First-principles data

Within DFT (r2SCAN), the neutral point defect V<sub>Ga</sub> in rhombohedral Al<sub>3</sub>GaSb<sub>3</sub>As [R3m, #160] (periodic cell with 32 atoms) is found to have an average displacement of first-nearest-neighbor atoms away from the defect site of -0.176 Å and a maximum displacement of a host atom from its unrelaxed position of 0.229 Å.